Simulation summary

Formula & Symmetry & Functional & DOS within ~0.4 eV of E_F [states/eV per atom] \\
\hline
CaScSe2 & P4/nmm & r2SCAN+SOC & 0.393 \\